Q: What does r2SCAN meta-GGA give for intermetallic ScHfSn in No. 129?
A: The cell volume per atom is 23 Å^3/atom.